Within SOGGA, Rh2Pd3 in I4/mmm is found to have a volume of 14.0 Å³/atom. TiCrRu5Ir in Amm2 was studied in r2SCAN (remark: without LO-TO splitting), where its highest zone-center phonon frequency equals 240 cm-1.